First-principles data

[DFT (PBEsol)] TaRhNiZn (I4̄m2), at the lattice parameters of TaRhPtZn (remark: doubtful: the average over energy may be far from the value at the Fermi level itself, and can even change the other way): near-Fermi-level density of states (DOS, window half-width ≈ 0.2 eV) = 0.658 states/eV per atom, mean carrier speed at the Fermi energy = 1.583 10⁵ m/s
[HSE06 hybrid DFT] Pb₂HgSnTeSe₃ (Pm), pressure: 1.5 GPa: near-Fermi-level density of states (DOS, window half-width ≈ 0.2 eV) = 0.054 states/eV per atom